Compound & Symmetry & Method & Total magnetic moment per atom [μ_B/atom] \\
\hline
Pb$_6$O(BO$_3$)$_3$Br & Pbcm & DFT-r2SCAN & 0.00 \\